First-principles data

| Formula | System | Theory | Remark | EA [eV] |
|---|---|---|---|---|
| BCOSc | nanosheet | HSE03 | doubtful | 3.83 |